First-principles data

C49 TiSi2 (Cmcm), (001) surface, 5.4 Å film by DFT-PBEsol => work function 4.33 eV; vs lab value: TiSi2 (Fddd): work function = 3.95 eV
α-NbPd<sub>3</sub> (100), 7.8-Å-thick slab by DFT (r2SCAN) => work function 4.67 eV
rock-salt ZrN (001) (Fm-3m), 4.6-Å-thick slab by r²SCAN+SOC => work function 2.59 eV; vs lab value: ZrN (Fm-3m): work function = 3.9 eV
HfTiN (Cmmm), (100) surface, 7.0 Å film by revPBE => work function 2.86 eV
BaSi, (001) film, about 10 Å thick, with Sr for the outermost Ba by DFT-PBE => work function 2.99 eV
Ge2 Ir1 Pt1 (100) (Pmn2<sub>1</sub>), 9.1-Å-thick slab by DFT (LDA) => work function 5.08 eV
hcp Re (11-20) (P6<sub>3</sub>/mmc), 9.6-Å-thick slab by DFT (r2SCAN) => work function 4.42 eV; vs lab value: work function = 5.08 eV (single crystal, (11-20) face, clean surface, field emission)
S1 Se3 Sn1 Zr1 (Cm), two-dimensional (2D) nanosheet, 2-layer-thick film by DFT (LDA) (remark: doubtful) => work function 6.04 eV
Se2 Sn1, Bi<sub>Sn</sub> in a sheet, 25% Bi doping by BLYP => work function 5.69 eV
Al2 Cu1 Mn1 (110) (P4/mmm), 6.0-Å-thick slab by DFT-PBE => work function 4.59 eV
Ir1 Si2 (111) (Fm-3m), 6.6-Å-thick slab by vdW-DF-C09 => work function 5.09 eV
YB6 (Pm-3m), (111) surface, 9.3 Å film by DFT (LDA) => work function 4.63 eV; vs lab value: YB6 (Pm-3m): work function = 2.22 eV (thermionic emission)
Co3 Fe2 Ni1 (110) (Pmm2), 8.1-Å-thick slab by DFT-PBEsol => work function 5.13 eV
C1 Ge1 Pb1 Si1 (11-20) (R3m), 5.7-Å-thick slab by DFT-PBEsol => work function 4.61 eV
Nb1 S4 Sn1 (P2/m), two-dimensional (2D) nanosheet, 2-layer-thick film by DFT (LDA) => work function 5.98 eV
Hf2 Ni1 Pt1 Sn2 (11-20) (R3m), 8.7-Å-thick slab by PW91 => work function 4.01 eV